DFT results

At the rev-vdW-DF2 level, SiH2(NHtBu)2 adsorbed on bare Mo(110) (coverage 0.65 per nm², intact) (remark: at best metastable, as a reacted form is lower in r2SCAN+rVV10) shows a shortest bond from adsorbate Si to surface Mo of 2.50 Å.